Simulation summary

Crystal  Case  Functional  Remark  Energy of the initial state relative to the neutral site alone and a free H atom [eV]
regular Si-O bond near the boundary between an amorphous SiO₂ layer and its amorphous InGaZnO₄ underlayer (model 2)  2.1 Å into the amorphous SiO2 from interface 1, total charge 0, reaction: Si-O + a free H atom → Si• + H-O  r2SCAN+rVV10  one path at one site in one model; an end point may not be fully relaxed; not checked against measurements  -0.11